Simulation summary

We ran r²SCAN+rVV10 on YTeI [Pmmn] and found that its bulk modulus is 22 GPa. When Ni2IrGe [P4/mmm] is calculated with DFT-r2SCAN, the bulk modulus is 237 GPa. When Ca3Rh2Ga4 [C2/m] is calculated with DFT-r2SCAN, the bulk modulus is 63 GPa. We ran r²SCAN+rVV10 on C22H32S4 [P-1] and found that its bulk modulus is 13 GPa.